DFT results

scalar-relativistic MP2 predicts that an isolated neutral Cd–Bi atom pair (ΔE = E_pair − ΣE_atom, lowest electronic state identified) (remark: not checked against measurements; lacks spin-orbit coupling, which matters here) has an energy relative to the separated atoms at R = 2 Å of 4.858 eV, an energy relative to the separated atoms at R = 2.2 Å of 2.112 eV, an energy relative to the separated atoms at R = 2.4 Å of 1.057 eV, an energy relative to the separated atoms at R = 2.6 Å of 0.386 eV and an energy relative to the separated atoms at R = 2.8 Å of 0.117 eV.